Computed values

With ωB97X-D3(BJ), we obtain for the gas-phase formation of PH2SiCl3 and HCl from SiCl4 and PH3 by protonolysis a Si-P distance (new bond in the first product) of 2.21 Å, a Si-P Mayer bond order (new bond in the first product) of 1.11, a Hirshfeld charge on the Si in the first product of 0.29 e, a H-Cl distance (new bond in the second product) of 1.28 Å and a H-Cl Mayer bond order (new bond in the second product) of 0.99.

Calculations on interstitial O in amorphous In-Zn oxide (In:Zn = 5:1) (at a site where it rests at charge 0 as a peroxide ion, with O bonded to In at 2.26 Å, In at 2.33 Å, and O bonded to Zn at 2.06 Å, In at 2.29 Å, In at 2.36 Å) with HSE06 (relaxed in HSE06) (remark: a learned potential made the glass; not checked against measurements, and a related check on crystals missed; one site in one model; includes a lasting rearrangement of the glass) yield a transition level above valence band (0/-2) of 1.28 eV.

With DD-r2SCAN + one-dimensional multiphonon theory with HSE06 coupling, we obtain for S on O's site next to interstitial Li in α-quartz SiO2 (P3221) (net spin 1 μB at charge 0 and 0 μB at charge -1) (remark: one charge is never the lowest (negative U); depends on where the coupling is taken; such values missed their lab check badly, and real capture can be far faster) a direct multiphonon capture cross-section at 300 K (electron capture at charge 0) of 4e-17 cm².

Calculations on one Mn adatom at the A step of Pt(111), the step with a square microfacet with RPBE (remark: the same calculation in r2SCAN+rVV10 missed its lab check on metal adatoms) yield an adsorption energy at the step's foot, from the free atom (negative if bound) of -4.276 eV.